With HSE06 hybrid DFT, we obtain for GaNi₂Y₂(010) surface in Immm (13.2-Å-thick slab) a calculated band gap of 0.00 eV.
Calculations on SrAg2Al2 in I4/mmm with HSE06 hybrid DFT yield a calculated band gap of 0.00 eV.